DFT results

| compound | functional | remark | result |
|---|---|---|---|
| Mn2Au(110) (I4/mmm) on top of AlF3(0001) (R-3c) | r2SCAN+rVV10 | this method failed a lab check: work of separation | ideal work of separation 0.922 J/m2 |
| MgI2(0001) (P-3m1)/SrSb2O6(10-11) (P-31m) junction | r2SCAN+rVV10 with HSE06 band edges | - | VBO (MgI2 relative to SrSb2O6) 1.81 eV; CBO (MgI2 relative to SrSb2O6) 1.09 eV |